r²SCAN run on fcc Ir Σ3(112)[1-10] symmetrical tilt grain boundary with Ru solute, Ir-site substitution at the loosest site, GB area per solute 0.72 nm² (remark: this method missed its lab check) finished: segregation energy from a substitutional site in bulk Ir (negative if bound) = 0.15 eV
r²SCAN run on Co at the Ir(111)/β-Si3N4(0001) coincidence interface, substituting on the most compressed Ir site, one solute atom per 1.60 nm², matched at 25:3 surface cells, rotated by 30°, Si3N4 strained by 3.2% and 3.2% (remark: not checked against measurements; an idealized interface, with no sites tried inside the Si3N4) finished: segregation energy from a substitutional site in bulk Ir (negative if bound) = -0.15 eV